First-principles data

With LDA on r2SCAN+rVV10 geometries, we obtain for an isolated slab of 6 cation layers cleaved from bulk brookite TiO2 parallel to (001) (hkl for a 9.2 × 5.4 × 5.1 Å cell, adsorbate-free, in-plane cell optimized, areas quoted as cleaved) (remark: not checked against measurements; these methods wrongly put other TiO2 phases below rutile) a total energy referenced to the bulk rutile structure (space group P42/mnm) of 316.6 meV per cation and an energy of the parent bulk crystal relative to bulk rutile (P42/mnm) of -31.7 meV per cation.